{"compound": "BaNiIr", "space_group": "Imma", "method": "r2SCAN", "total magnetic moment per atom [μB per atom]": 0.10}
{"compound": "Al7Cs2Ge3Ir4Ru8Si2", "space_group": "I4/mmm", "method": "r²SCAN+rVV10", "total magnetic moment per atom [μB per atom]": 0.00}
{"compound": "Au2MoO4", "space_group": "P4/nbm", "method": "r2SCAN", "total magnetic moment per atom [μB per atom]": 0.00}
{"compound": "Ca2N8Zr5", "space_group": "C2/m", "method": "r2SCAN", "total magnetic moment per atom [μB per atom]": 0.00}